Computed values

| crystal | case | theory | smallest ∠(C–Ru–N) [°] | max. bond angle C-Ru-N [°] | smallest ∠(H–Ru–N) [°] | max. bond angle H-Ru-N [°] | bond angle ∠(N–Ru–N) [°] |
|---|---|---|---|---|---|---|---|
| gaseous RuH(iPr-amd)(CO)2 | name: dicarbonyl(N,N'-diisopropylacetamidinato)hydridoruthenium | ωB97X-D3(BJ) | 103 | 166 | 96 | 97 | 61 |